{"compound": "a-InGaZnO₄ obtained at a quenching rate of 3 K ps⁻¹", "system": "O atom (bonded to 2 In, 1 Ga and 1 Zn; to 2 In and 1 Ga without the defect; 2.67 Å from the defect) at interstitial H (charge -1; as a hydroxyl; nearest metals In at 2.5 Å, In at 2.5 Å, In at 2.7 Å, Zn at 2.8 Å and Zn at 2.8 Å)", "method": "r2SCAN meta-GGA", "remark": "such values missed their lab check; a learned potential made the glass; it may ionize in a larger cell; metals trap two of the electrons, and in HSE06 such forms are almost never as stable as charge +1; includes a lasting rearrangement of the glass", "¹⁷O NMR quadrupolar coupling parameter C_Q [MHz]": 4.16, "EFG asymmetry parameter η": 0.05}